* bare Cu(111), full inhibitor layer of chlorotrimethylsilane (bound by SiMe3Cl → SiC3H9* + Cl*), 1.48 nm² cell, 2.0 molecules per nm²: rev-vdW-DF2//r2SCAN+rVV10 (remark: r2SCAN+rVV10 missed its lab check on layers' densities and losses; this layer may not form) reaction energy per molecule, averaged over the layer -0.68 eV, reaction energy of putting back the most weakly held molecule -0.80 eV
* reaction cyclo[CH(Si)CHCHCHCH]* → (Cp)* + Si* on Si-terminated C54-TiSi2(111): rev-vdW-DF2 (remark: not checked against measurements; the surface itself rearranges) reaction energy E$_{rxn}$, non-interacting separate adsorbates -0.16 eV
* BaNi$_2$P$_2$ (I4/mmm, #139), at the r2SCAN equilibrium geometry: HSE06 + Boltzmann transport with a constant mean free path (remark: the same calculation in r2SCAN missed its lab check; a component's sign depends on the scattering that is assumed; so anisotropic that a polycrystal's value can lie far from the mean) normal Hall coefficient at 295 K (low field along a, negative for n-type conduction) -1.25 ×10⁻¹⁰ m³/C, R$_H$ (ordinary, B → 0, B ∥ c, T = 295 K, negative if electron-like) 0.368 ×10⁻¹⁰ m³/C, 295 K ordinary Hall coeff. (low field, avg. over directions, − for electrons, + for holes) -0.713 ×10⁻¹⁰ m³/C
* scission of surface-bound Al(CH2CHCH2)Cl2 into surface-bound AlCl2 and CH2CHCH2 on the Al/Rh termination of RhAl(110): optB88-vdW//rev-vdW-DF2 (remark: the same calculation in rev-vdW-DF2 missed its lab check) E$_{TS}$ − E$_{IS}$, with the adsorbed reactant as initial state 0.31 eV, transition-state energy referenced to the vapor-phase reactant -2.16 eV
* m-ZrO$_2$, ruthenium atom occupying a zirconium lattice site, lowest formation energy configuration for each q: HSE06 (remark: the supercell may bias an open shell's anisotropy; not checked against measurements) lowest principal elastic dipole moment at charge +1 and E$_F$ = E$_v$ (positive sign: defect expands the lattice) -13.6 eV, intermediate principal value of the elastic dipole tensor (positive = expansive) for charge state +1, Fermi level at the VBM -2.8 eV, highest principal component of the elastic dipole tensor, P$_{max}$ (charge state +1, Fermi level at the valence band maximum, positive for expansion of the host) 4.3 eV
* reaction 13/3 Al(CH3)3(g) + TiI4(g) + 13/2 H2(g) → Al3Ti(s) + 4/3 AlI3(g) + 13 CH4(g): RPBE//rev-vdW-DF2 (remark: this method missed its lab check, putting depositions too far uphill) electronic energy change of the reaction, ΔE -9.89 eV, reaction Gibbs energy at 200 °C with all gaseous species at partial pressures of 1 bar -9.02 eV, reaction Gibbs energy at 300 °C with all gaseous species at partial pressures of 1 bar -9.06 eV, reaction Gibbs energy at 400 °C with all gaseous species at partial pressures of 1 bar -9.06 eV
* baddeleyite-type HfO$_2$, iron atom occupying a hafnium lattice site, charge -2, spin 2, about C1 symmetry, nucleus: Fe with 6 O at 2.09 to 2.32 Å, part of the defect and with the most spin: DD-PBE0 on HSE06 geometries (remark: transition-metal guests' couplings missed their lab check; the orbital term is left out, and may be large) isotropic hyperfine constant a of iron-57 -21.9 MHz, b(⁵⁷Fe) in A∥ = a + 2b 5.73 MHz
* glassy InGaZnO$_4$, In atom (bonded to 6 O; 3.56 Å from the defect) at an O vacancy (charge 0; the missing O was bonded to 1 In, 1 Ga and 2 Zn; nearest metals In at 1.7 Å, Ga at 1.7 Å, Zn at 2.4 Å, Zn at 2.8 Å and In at 3.6 Å): LAK on r2SCAN geometries (remark: such values missed their lab check, which had only other elements; a learned potential made the glass) ¹¹⁵In NQCC (C_Q) -137 MHz
* SiO$_2$ layer on the (110) surface of silicon, Si atom (bonded to 4 Si at 2.35 to 2.36 Å; 2.5 Å from the defect's centre; 8.4 Å into the Si from the interface) at interstitial H (charge -1; 8.2 Å into the Si from the interface) in a stack: PBEsol ΔSCF on HSE06 geometries (remark: atoms' shifts narrowly missed their lab check; one small model of the interface; the frozen core made Si's shifts 12% too large in test molecules) Si 2p BE shift vs. the same atom without the defect -0.32 eV, initial-state contribution to the Si 2p core-level shift relative to the same atom without the defect -0.32 eV, final-state (screening) contribution to the Si 2p binding energy shift relative to the same atom in the defect-free structure 0.00 eV
* amorphous indium-zinc oxide (1:1 In:Zn), In atom (bonded to 5 O at 2.08 to 2.24 Å), defect-free, melt-quenched sample 3: HSE06 on r2SCAN geometries (remark: such values missed their lab check, which had only other elements; a learned potential made the glass) ¹¹⁵In NQCC (C_Q) 312 MHz
* CH$_3$N adsorbed on θ-CuAl$_2$(001) with Al termination: rev-vdW-DF2 minimum bond length from adsorbed-species nitrogen to surface aluminum 1.94 Å, internal C-H bond length of the adsorbate 1.10 Å, internal C-N bond length of the adsorbate 1.48 Å
* Li$_2$Sr$_3$ (P4$_2$/mnm, #136), at the r2SCAN equilibrium geometry: PBEsol + Boltzmann transport with a constant relaxation time (remark: the same calculation in r2SCAN missed its lab check on Hall coefficients for a constant mean free path; the structure isn't fully relaxed; the mean Hall coefficient's sign depends on the scattering that is assumed) normal Hall coefficient at 295 K (low field along a, negative for n-type conduction) 8.22 ×10⁻¹⁰ m³/C, R$_H$ (ordinary, B → 0, B ∥ c, T = 295 K, negative if electron-like) -14.0 ×10⁻¹⁰ m³/C, 295 K ordinary Hall coeff. (low field, avg. over directions, − for electrons, + for holes) 0.812 ×10⁻¹⁰ m³/C